According to r2SCAN+rVV10 with HSE06 band edges, a monoclinic LaNbO4 (010)/tetragonal Ga2AsP (100) [zincblende (110)] heterostructure has an E_v(LaNbO4) - E_v(Ga2AsP) of -3.57 eV and an E_c(LaNbO4) - E_c(Ga2AsP) of -0.07 eV.

According to r2SCAN+rVV10, Pnma Ca2GeO4(101) on R-3 CrGeTe3(0001) has a work of separation per unit area of 0.37 J/m^2, a minimum distance across the interface d_min of 3.26 Å and an interface dipole of -0.63 eV.

At the r²SCAN level, ZrCu5 on c-BN(110) shows an interface energy of 3.48 J/m^2.

At the r²SCAN level, Zn in place of Ge or Si at the interface of Si0.75Ge0.25 on Si(110) (1.19×10¹⁴ per cm²) (remark: the alloy is an ordered stand-in) shows a relative energy E_rel on an interior Si lattice site (main interface site taken as zero) of 0.21 eV, a substitutional impurity energy in the fifth atomic plane of silicon, referenced to the principal interfacial site of 0.21 eV, a site energy when replacing a host atom in the third silicon atomic layer, with the main interface site taken as zero of 0.20 eV, a site energy w.r.t. the main interface site (substitutional, 1st Si atomic layer) of 0.08 eV, a relative energy when substituting for Si in the first Si0.75Ge0.25 atomic layer (main interface site = 0) of 0.03 eV and an E_rel (Si site, Si0.75Ge0.25 atomic layer 2, main interface site = 0) of 0.00 eV.

According to r2SCAN+rVV10 with HSE06 band edges, bcc Nb (110) on top of monoclinic MgWO4 (010) (remark: this method failed a lab check: a barrier's change between two metals on one substrate) has an n-SBH of 0.46 eV and a p-SBH of 4.36 eV.

At the r2SCAN+rVV10 level, an Os (0001) coating on wurtzite-structured GaN (10−10) shows an interfacial distance of 1.96 Å.

At the r2SCAN+rVV10 with HSE06 band edges level, a Cr (110) coating on scheelite-structured CaMoO4 (112) shows an n-SBH of 0.59 eV.

At the r2SCAN with HSE06 band edges level, ZrAl3 on InGaAs2(110) (remark: this method failed its lab check) shows an n-SBH of -0.10 eV and a p-SBH of 0.62 eV.

At the r2SCAN+rVV10 level, a chalcopyrite AgGaTe2 (103)/tetragonal AgInSe2 (103) heterostructure, coincidence cell 3 (remark: not checked against measurements) shows an E_v(AgGaTe2) - E_v(AgInSe2) of 0.46 eV and an E_c(AgGaTe2) - E_c(AgInSe2) of 0.74 eV.

According to r2SCAN+rVV10, an Ag (001) coating on orthorhombic perovskite-structured CaSnO3 (001) has an interfacial distance of 1.91 Å.

According to HSE06 with spin–orbit coupling, the CdTe0.6875S0.3125/MgTe interface, strained to CdTe (001) has an E_c(MgTe) - E_c(CdTe0.6875S0.3125) of 1.377 eV, an E_v(CdTe0.6875S0.3125) - E_v(MgTe) of 0.508 eV, a computed bandgap of CdTe0.6875S0.3125 of 1.050 eV and a computed bandgap of MgTe of 2.935 eV.

According to r2SCAN with HSE06 band edges, a film of Ni3Sb on AlSb (001) (remark: this method failed its lab check) has an n-SBH of 0.92 eV and a p-SBH of 0.65 eV.

According to r²SCAN, the a-Al0.5Hf0.5O1.27N0.32–GaN interface (remark: a learned potential made the glass) has an insulator density of 6.585 g/cc and an insulator ε_∞ of 3.885.

At the r2SCAN+rVV10 level, a film of scheelite CaWO4 (001) on rock-salt KF (100) shows a work of separation per unit area of 0.61 J/m^2, a minimum distance across the interface d_min of 2.31 Å and an interface dipole of 2.08 eV.

At the HSE06 with spin–orbit coupling level, the InP/Mg0.75Zn0.25Se interface, strained to InP (110) shows an E_v(InP) - E_v(Mg0.75Zn0.25Se) of 1.156 eV, a computed bandgap of InP of 1.384 eV and a computed bandgap of Mg0.75Zn0.25Se of 3.093 eV.

At the r2SCAN with HSE06 band edges level, a film of Hf3Si2 on Si (001), with segregated Pt (remark: this method failed its lab check) shows an n-SBH of 0.48 eV and a p-SBH of 0.64 eV.